Calculated properties

At the MACE-MPA-0 (machine-learned potential) level, Ge2Sc3BiSe4Te4 [Pmm2] (remark: doubtful: the cell and its end members may not have kept one structure) shows an enthalpy of mixing ΔH_mix from the Pmm2 end members GeSc2Se2Te2 and GeBi2Se2Te2 of -3.175 meV/atom.
According to DFT (PBE), GeScBiSe2Te2 [Pmm2] (remark: doubtful: the cell and its end members may not have kept one structure) has an enthalpy of mixing ΔH_mix from the Pmm2 end members GeSc2Se2Te2 and GeBi2Se2Te2 of 3.478 meV/atom.